Simulation summary

According to PBE, wurtzite zinc selenide (+2.4% biaxial strain parallel to (101̄0)) has a lowest optical phonon frequency at Γ (imaginary shown as negative) of 53.62 cm-1.
At the PBE+D3(BJ) level, CdI2-type hafnium diselenide (+3% biaxial strain parallel to (0001)) shows a lowest optical phonon frequency at Γ (imaginary shown as negative) of 94.98 cm-1.
At the PET-OMat-S (machine-learned potential) level, SrCuSb [F-43m] shows a lowest optical phonon frequency at Γ (imaginary shown as negative) of 108.9 cm-1.
According to PBEsol, ScBN2 [P3m1] (on the lattice of AlBN2) has a lowest optical phonon frequency at Γ (imaginary shown as negative) of 193.8 cm-1 and an ε_∞ (isotropic average) of 8.586.
At the SevenNet-l3i5 (machine-learned potential) level, Al2 Mo1 [P3̄m1] shows a lowest optical phonon frequency at Γ (imaginary shown as negative) of 38.16 cm-1.
According to GFN1-xTB (tight binding), an atomically thin sheet of boron nitride (BN) (biaxial strain ε_∥ = +1.6%) has a lowest optical phonon frequency at Γ (imaginary shown as negative) of 707.7 cm-1.
According to PET-OMat-S (machine-learned potential), ordered ZnS₀.₅Se₀.₅ [P6₃mc] has a lowest optical phonon frequency at Γ (imaginary shown as negative) of 45.88 cm-1.
According to PET-OMat-S (machine-learned potential), Tl2LiBiCl6 [P4/mmm] (on the lattice of Cs2LiBiCl6) has a lowest optical phonon frequency at Γ (imaginary shown as negative) of -112.7 cm-1.
At the PET-OMat-S (machine-learned potential) level, As1 Cs2 Se1 Y1 [P6̄m2] (remark: doubtful: it relaxed to a cell whose proportions differ from the given one's by over 8%) shows a lowest optical phonon frequency at Γ (imaginary shown as negative) of 11.78 cm-1.
According to SevenNet-0+D3(BJ) (machine-learned potential), wurtzite cadmium selenide has a lowest optical phonon frequency at Γ (imaginary shown as negative) of 32.25 cm-1.
According to PET-OMAD-S (machine-learned potential), Al1 N1 P1 Sb1 [R3m] has a lowest optical phonon frequency at Γ (imaginary shown as negative) of 74.08 cm-1.
According to PET-OMAD-S (machine-learned potential), C2 Si1 Zr1 [P6₃mc] has a lowest optical phonon frequency at Γ (imaginary shown as negative) of 55.53 cm-1.
According to GFN1-xTB (tight binding), CuAu-ordered InGaP2 [P-4m2] has a lowest optical phonon frequency at Γ (imaginary shown as negative) of 69.24 cm-1.
At the GFN1-xTB (tight binding) level, ordered InSb₀.₂₅P₀.₇₅ [P4̄3m] (+2.4% biaxial strain parallel to (001)) shows a lowest optical phonon frequency at Γ (imaginary shown as negative) of 28.78 cm-1.
According to SevenNet-0 (machine-learned potential), BaCaTi2O6 [I-42m] (on the lattice of SrCaTi2O6) has a lowest optical phonon frequency at Γ (imaginary shown as negative) of -90.11 cm-1.
According to PBEsol, aluminum diboride (AlB₂) [P6/mmm] has a lowest optical phonon frequency at Γ (imaginary shown as negative) of 299.0 cm-1.
At the MACE-MPA-0 (machine-learned potential) level, B1 In1 P2 [R3m] shows a lowest optical phonon frequency at Γ (imaginary shown as negative) of 83.06 cm-1.
According to PBE, Al1 B4 V1 [Pmmm] has a lowest optical phonon frequency at Γ (imaginary shown as negative) of 225.2 cm-1.
According to r²SCAN, ordered Mg₀.₅Zn₀.₅O [R3̄m] ([0001] axis strained uniaxially by -2.25%) has a lowest optical phonon frequency at Γ (imaginary shown as negative) of 178.3 cm-1 and an ε_∞ (isotropic average) of 3.696.
According to GFN1-xTB (tight binding), an atomically thin sheet of Pt1 S2 Se2 Zr1 (biaxial strain ε_∥ = +0.75%) (remark: doubtful: this method may have relaxed the cell to another structure than the given one) has a lowest optical phonon frequency at Γ (imaginary shown as negative) of 53.62 cm-1.
At the PBE level, Ag1 Ni1 [P6̄m2] shows a lowest optical phonon frequency at Γ (imaginary shown as negative) of 90.91 cm-1.
According to r²SCAN, Cd1 Mg1 O3 Zn1 [P3m1] (-0.5% biaxial strain parallel to (0001)) has a lowest optical phonon frequency at Γ (imaginary shown as negative) of 28.31 cm-1.
According to PBEsol, Ag1 F1 S1 Sr1 [P4/nmm] has a lowest optical phonon frequency at Γ (imaginary shown as negative) of 37.14 cm-1.
According to GFN1-xTB (tight binding), B1 Ga7 N8 [Pm] has a lowest optical phonon frequency at Γ (imaginary shown as negative) of 103.2 cm-1.